DFT results

amorphous In-Ga mixed oxide with a molar In-to-Ga ratio of 2:1, O atom (neighbours In at 2.03 Å (which has 6 O), In at 2.07 Å (5 O), In at 2.15 Å (6 O); 2.72 Å from the defect) at an O vacancy holding one H (charge +1; as H on metal; the missing O was bonded to 2 In and 2 Ga; nearest metals Ga at 1.8 Å, Ga at 2.6 Å, In at 2.7 Å, Ga at 3.5 Å and Ga at 3.5 Å) by HSE06 ΔSCF on r²SCAN geometries (remark: not checked against measurements; a learned potential made the glass; includes a lasting rearrangement of the glass; without the cell's charged background, about 0.2 eV higher per unit of positive charge) → core-level O 1s binding-energy shift (relative to its element's mean in the defect-free film) -0.37 eV
Hf1 O4 Zr1 [No. 65], H at an interstitial site (H_i), chemical potentials referenced to the elemental phases by HSE06 (remark: a lower state may be missing; not checked against measurements) → formation energy with Fermi level in mid gap -0.15 eV
amorphous SiO2 with 1.4 free OH per nm², etch step (*O)3Si(OH) + H2O(g) + H2O(g) → (*O)2Si(OH)2 + *OH + H2O(g) (H2O breaking the Si-O back bond, with a second H2O as the proton's relay), at the Si that starts bonded to O at 1.62, O at 1.64, O at 1.64 and O at 1.66 Å, whose 1.66 Å bond breaks, 1.45 nm² cell by r²SCAN+rVV10 (remark: one patch of a glass that a learned potential made; one site of one small amorphous model; the surface is metastable, as it has a lower form) → Si-O distance at the transition state (a bond that the reaction forms) 1.77 Å, O-H distance at the transition state (a bond that the reaction forms, shorter of two) 1.93 Å, O-H distance at the transition state (a bond that the reaction forms, longer of two) 2.60 Å, O-H distance at the transition state (a bond that the reaction breaks, shorter of two) 0.97 Å, O-H distance at the transition state (a bond that the reaction breaks, longer of two) 1.00 Å, Si-O distance at the transition state (a bond that the reaction breaks) 2.27 Å
amorphous In-Ga-Zn oxide (In:Ga:Zn = 3:2:1), O atom (of a hydroxyl; neighbours Zn at 2.00 Å (which has 4 O), In at 2.26 Å (5 O), In at 2.34 Å (6 O); H at 0.980 Å; 0.98 Å from the defect) at interstitial H (charge -1; as a hydroxyl; nearest metals In at 2.4 Å, Zn at 2.4 Å, In at 2.5 Å, Ga at 2.6 Å and In at 3.1 Å) by r²SCAN ΔSCF (remark: a learned potential made the glass; metals trap two of the electrons, and in HSE06 such forms are almost never as stable as charge +1; without the cell's charged background, about 0.2 eV higher per unit of positive charge) → core-level O 1s binding-energy shift (relative to its element's mean in the defect-free film) 1.13 eV
interstitial H near the interface of amorphous HfO2 on amorphous In2O3, 3.2 Å into the amorphous In2O3 from interface 1, bonded to 1 O at charge +1, bonded to 1 In at charge -1 by HSE06 (remark: one site in one model; a metastable level; includes a wider rearrangement of the stack; not converged with the cell's size; this method missed its lab check; includes rebonding) → vertical level above valence band of amorphous In2O3 (charge 0 to -1) 2.64 eV, relaxation energy after the vertical transition (charge 0 to -1) 2.08 eV, vertical level above valence band of amorphous In2O3 (charge -1 to 0) 0.24 eV, relaxation energy after the vertical transition (charge -1 to 0) 0.32 eV, mass-weighted displacement ΔQ between the charge states (0/-1) 20.9 amu^½ Å
AlH(CH3)2 on Al/Ir-terminated IrAl(110) with 2.9 preadsorbed PF3 per nm², A = 1.02 nm² by rev-vdW-DF2 (remark: this method missed its lab check on clean surfaces; a bond is so stretched that an adsorbate may be little more than its pieces) → adsorption energy (negative if bound) -2.65 eV
subsurface O_i at the Si-terminated MnP-type RhSi(011) surface, in the b < a < c setting, the most weakly bound of 4 O adatoms per cell (5.1 nm⁻²), in its most stable site 2.15 to 4.3 Å beneath the surface, the others remaining adsorbed by BEEF-vdW on rescaled rev-vdW-DF2 geometries (remark: the same calculation in rev-vdW-DF2 missed its lab check on pure metals; a host atom moved far off its site; reference state: metastable, as a structure with a displaced host atom lies lower) → energy relative to O on the surface 1.97 eV
low-density a-InGaZnO4 (ρ = 5.24 g/cm³), O atom (neighbours Ga at 1.84 Å (which has 4 O), Zn at 2.05 Å (5 O), In at 2.07 Å (3 O); 3.35 Å from the defect) at an O vacancy with one H 2.5 Å away (charge 0; as H on metal; the missing O was bonded to 1 In, 1 Ga and 1 Zn; the metals nearest to the vacant site are In at 2.0 Å, Zn at 2.2 Å, In at 2.6 Å, Ga at 3.1 Å and Zn at 3.1 Å) by r²SCAN (remark: not checked against measurements; a learned potential made the glass; this form is never the stable one in HSE06) → isotropic ¹⁷O hyperfine coupling -37.0 MHz, principal ¹⁷O hyperfine value (smallest in size) -27.6 MHz, principal ¹⁷O hyperfine value (middle in size) -28.1 MHz, principal ¹⁷O hyperfine value (largest in size) -55.4 MHz
Al1 Ru1 [No. 221], Cd diffusing by the vacancy mechanism, on the Ru sublattice, in a pair with one Ru vacancy by r²SCAN (remark: not checked against measurements; an upper bound; activation energies built on it missed their lab check) → migration barrier (in all three dimensions) 2.37 eV, top of the highest hop in which the guest moves (above the lowest guest-vacancy pair) 1.69 eV
an O vacancy in amorphous In-Si oxide (In:Si = 5:1), mean over 7 sites with 4 In around the O site, Fermi level at the conduction band minimum, against ½O2 by HSE06 (remark: a learned potential made the glass; not checked against measurements) → formation energy (charge +2) 2.63 eV
wurtzite ZnO, Pb replacing Zn (PbZn), neutral charge state by r²SCAN → on-site force constant of Pb (softest direction) 11.6 eV/Å², on-site force constant of Pb (intermediate direction) 12.0 eV/Å², on-site force constant of Pb (stiffest direction) 12.0 eV/Å²
Si(SiH3)F2-SiH3 + HO2⁻ reaction in water (Si–Si bond oxidation, silicon cluster model), microsolvated by 6 additional H2O, c(etchant) = 1 mol/L, oxidation in multiple steps by PBE0-D3(BJ)/SMD//B3LYP-D4 (remark: this method missed its lab check) → Gibbs energy of the reactant complex relative to the separated reactants (25 °C) 17.5 kJ/mol, Gibbs energy of the first intermediate relative to the separated reactants (adduct, 25 °C) 12.9 kJ/mol, Gibbs energy of the second transition state relative to the separated reactants (H transfer, 25 °C) 14.3 kJ/mol, Gibbs energy of the second intermediate relative to the separated reactants (adduct, 25 °C) -30.7 kJ/mol, Gibbs energy of the third transition state relative to the separated reactants (Si-O forms, Si-Si breaks, O-O breaks and H transfer, 25 °C) -13.2 kJ/mol, Gibbs energy of the product complex relative to the separated reactants (25 °C) -561.2 kJ/mol
amorphous 10:1:1 indium-gallium-zinc oxide, O atom (neighbours In at 2.08 Å (which has 5 O), In at 2.22 Å (5 O), In at 2.25 Å (5 O), In at 2.36 Å (6 O)), non-defective cell, melt-quench realization 5, spectrum broadened by 1 eV, photon energies calibrated using the experimental ZnO peak by LAK with a full core hole on r²SCAN geometries (remark: not checked against measurements; a learned potential made the glass) → peak cross-section of the O K-edge absorption (1st of 3 peaks) 1.12 Mb, peak cross-section of the O K-edge absorption (2nd of 3 peaks) 0.79 Mb, peak cross-section of the O K-edge absorption (3rd of 3 peaks) 0.55 Mb
β-Si3N4(0001) facet functionalized with F at 6.0/nm² and NH at 6.0/nm², ligand transfer F* + Ga(NMe2)3 → NMe2* + GaF(NMe2)2, which hands NMe2 to a top Si atom (originally bonded to 3 N and 1 F), cell area 1.50 nm² by ωB97M-V//r²SCAN+rVV10 (remark: r2SCAN+rVV10 missed its lab check on barriers) → activation barrier (from the adsorbed state) 1.01 eV, transition-state energy (relative to the separated reactants) 0.25 eV, reverse barrier (from an intermediate) 0.72 eV, overall barrier (largest rise from any state to a later one, desorption included) 1.01 eV
amorphous In-Ga-Zn oxide (In:Ga:Zn = 2:3:1), O atom (bonded to 2 In and 2 Zn at 1.90 to 2.23 Å), defect-free, quenched sample 3 by HSE06 on r²SCAN geometries (remark: such values missed their lab check; a learned potential made the glass) → quadrupole coupling C_Q of ¹⁷O 1.31 MHz
bare GaN(10-10), C atom (bonded to 3 H and Ga; one of 3 alike) of intact adsorbed GaMe3, coverage 1.01 per nm² by HSE06 ΔSCF on r²SCAN+rVV10 geometries (remark: its lab check passed, but had no case like this; at best metastable, as a reacted form is lower) → core-level C 1s binding energy (from the vacuum level of the adsorbate-free surface, calibrated to one measured line) 287.98 eV
the transition state for diffusion of C into the Si/Ti-terminated Ti5Si3(0001) surface, 2.1 C atoms/nm², between its most stable site up to 2.15 Å deep and that 2.15 to 4.3 Å deep by rev-vdW-DF2 → largest displacement of a host atom 0.55 Å, strain energy of the host lattice 1.30 eV
amorphous 1:3:2 indium-gallium-zinc oxide, O atom (bonded to 1 In and 2 Ga; 2.91 Å from the defect) at an O vacancy holding one H (charge +1; as H on metal; the missing O was bonded to 2 Ga and 1 Zn; nearest metals Ga at 1.8 Å, Ga at 1.9 Å, Zn at 2.2 Å, Ga at 2.9 Å and Zn at 3.4 Å) by HSE06 on r²SCAN geometries (remark: such values missed their lab check; a learned potential made the glass) → quadrupole coupling C_Q of ¹⁷O 4.86 MHz
gas-phase abstraction Ta(N(CH3)2)5 + CH3 → Ta(CH3NCH2)(N(CH3)2)4 + CH4 by r²SCAN-D4//ωB97X-D3(BJ) (remark: the same calculation in ωB97M-V missed its lab check on activation energies) → activation enthalpy at 298 K (from separated reactants, doublet path) 11.8 kJ/mol
HCOOH* dissociation to COOH* and H* on Ir(111) with 1.9 preadsorbed methylcyclopentadienyl groups per nm², A = 1.61 nm² by optB88-vdW//rev-vdW-DF2 (remark: the same calculation in rev-vdW-DF2 missed its lab check on clean surfaces' barriers; the clean surface's cell may differ in width) → energy of the transition state less that on the clean surface, both relative to the gas -0.21 eV
C1 Ta1 [No. 225], Sn replacing Ta (SnTa) by optB86b-vdW on r²SCAN geometries (remark: not checked against measurements) → solution energy (against bulk Sn and bulk Ta) 5.69 eV
O diffusion along the coincidence interface of Ir(111) with bcc Ta(110), matched at 6:5 surface cells, rotated by 19.5°, Ta strained by 0.8% and -1.3% by RPBE (remark: the same calculation in r2SCAN missed its lab check; an idealized interface; the defect probably lies lower away from the interface) → migration barrier of the interstitial O (along [-101]) 0.05 eV, migration barrier of the interstitial O (along [1-21]) 3.43 eV
the reaction cyclo[CCH2CH2CHCHCH2CHCH]* → cyclo[CCH2CH2CHCCH2CHCH]* + H* on Rh(100) by harmonic transition-state theory on RPBE//rev-vdW-DF2 → log10 of the forward rate constant in s⁻¹ (200 °C) 10.3, log10 of the forward rate constant in s⁻¹ (300 °C) 10.8, log10 of the forward rate constant in s⁻¹ (400 °C) 11.2, log10 of the backward rate constant in s⁻¹ (300 °C, per site at unit coverages) 8.3
Hf1 O4 Si1 [No. 141], defect pair of Al replacing Si and H at an interstitial site (Al_Si–H_i), charge +1, spin 1/2, about C1 symmetry, nucleus: Al with 4 O at 1.68 to 1.81 Å, part of the defect, 1.81 Å from the atom with the most spin by PBEsol on HSE06 geometries (remark: the isotropic part lacks core polarization) → isotropic ²⁷Al hyperfine coupling a -15.1 MHz, axial ²⁷Al hyperfine coupling b (A∥ = a + 2b) 0.85 MHz
gas-phase silyl-transfer TS leading from the reactants NiCl2 and Si2Cl6 to the products Ni(SiCl3)Cl and SiCl4, on the triplet surface by ωB97X-D3(BJ) → Ni-Cl distance (breaking bond) 2.39 Å, Ni-Cl Mayer bond order (breaking bond) 0.44, Si-Si distance (breaking bond) 2.74 Å, Si-Si Mayer bond order (breaking bond) 0.39, Ni-Si distance (forming bond) 2.35 Å, Ni-Si Mayer bond order (forming bond) 0.56
amorphous 2:1:3 indium-gallium-zinc oxide, random atom, defectless by r²SCAN ΔSCF (remark: not checked against measurements; a learned potential made the glass) → core-level O 1s binding-energy shift (relative to its element's mean in the defect-free film, mean over the 5 sites where it's bonded to 2 In, 1 Ga and 1 Zn) 0.09 eV, core-level O 1s binding-energy shift (relative to its element's mean in the defect-free film, mean over the 8 sites where it's bonded to 2 In and 2 Zn) -0.07 eV, core-level O 1s binding-energy shift (relative to its element's mean in the defect-free film, mean over the 6 sites where it's bonded to 3 In and 1 Zn) -0.15 eV, core-level O 1s binding-energy shift (relative to its element's mean in the defect-free film, mean over the 4 sites where it's bonded to 1 In, 1 Ga and 1 Zn) 0.06 eV, core-level O 1s binding-energy shift (relative to its element's mean in the defect-free film, mean over the 11 sites where it's bonded to 1 In, 1 Ga and 2 Zn) 0.21 eV, core-level O 1s binding-energy shift (relative to its element's mean in the defect-free film, mean over the 4 sites where it's bonded to 1 In and 3 Zn) -0.28 eV
(001) face of bare monoclinic ZrO2, ordered monolayer of the alcohol C8H18O (R-OH → RO* + H*, R = octyl, H* on a surface anion), areal density 3.73 nm⁻², 1-molecule supercell by optB88-vdW on rev-vdW-DF2 geometries (remark: not checked against measurements; the surface may rebuild to a lower form) → reaction energy per molecule (from the uncoated surface and the gas, negative if favourable) -2.84 eV
aqueous [BF3-OSiH3]⁻, unreacted, with the bond to be attacked shown as a dash by ωB97M-V/SMD//B3LYP-D4 → B-O Wiberg bond order (bond to the leaving group) 0.79, intrinsic atomic orbital charge on the central B 1.06 e, intrinsic atomic orbital charge on the leaving O -0.94 e, HOMO energy -10.621 eV, LUMO energy (may be a diffuse state) 0.880 eV
B migration toward the Si/Ti-terminated (210) face of TiSi from just beneath it, axes b < c < a, 1.0 B atoms/nm², from its most stable site up to 2.15 Å deep to that on the surface by r²SCAN+rVV10 on rescaled rev-vdW-DF2 geometries (remark: not checked against measurements; run without spin, though it may be magnetic; a host atom moved far off its site; the saddle leads to a state with a displaced host atom) → overall barrier (without zero-point energy) 2.16 eV
oxidation of the Si-Si bond in the SiF3-SiF3 cluster (a model for silicon) by the HO2⁻ anion in aqueous medium, microsolvated by 3 additional H2O, c(etchant) = 1 mol/L, oxidation in multiple steps by ωB97M-V/C-PCM//B3LYP-D4 (remark: this method missed its lab check) → Gibbs energy of the product complex relative to the separated reactants (25 °C) -685.8 kJ/mol
shorted ferroelectric capacitor with P4mm PbZr0.5Ti0.5O3(001) meeting the terminal Co plane of CoAl(001) at both interfaces, 17 cation planes thick, ending in (Zr,Ti)O2, ordered alloy, CsCl-type CoAl strained to fit the film, abrupt single-domain model, at the interface that the polarization points away from by r²SCAN+rVV10 (remark: not checked against measurements) → areal density of contacts from the film's Ti to the electrode's Co 12.6 per nm², shortest length of contacts from the film's Ti to the electrode's Co 2.97 Å, mean length of contacts from the film's Ti to the electrode's Co 2.97 Å, areal density of contacts from the film's Zr to the electrode's Al 3.1 per nm², shortest length of contacts from the film's Zr to the electrode's Al 3.42 Å, mean length of contacts from the film's Zr to the electrode's Al 3.42 Å
monoclinic Ga2O3, Os replacing Ga (OsGa), charge +2, spin 3/2, on the Ga site with 6 O at a mean 2.00 Å, about Cs symmetry, nucleus: O with 2 Ga at 1.89 Å and 1 Os at 1.94 Å, 1.94 Å from the atom with the most spin by HSE06 → net p spin on the atom (in its PAW sphere) 0.096 electrons